Calculated properties

Task: estimate the r2SCAN result for Au1 Cu1 Mg1 Rh1 (F-43m, #216).
Answer: imaginary dielectric function ε2 (interband only) at 3 eV 11 and imaginary dielectric function ε2 (interband only) at 5 eV 5.2